r²SCAN+U run on lithium chromium titanium oxide Li4Cr5Ti3O16 [P2] (remark: the magnetic order is undecided) finished: net magnetic moment μ = 0.0 μB per atom
DFT-r2SCAN run on Sb2Sc3Te [I4/mmm] finished: net magnetic moment μ = 0.0 μB per atom
r²SCAN+rVV10 run on KSnO2 [P21/c] finished: net magnetic moment μ = 0.0 μB per atom
r²SCAN+U+rVV10 run on iron vanadium molybdenum oxide FeVMoO7 [P-1] finished: net magnetic moment μ = 0.0 μB per atom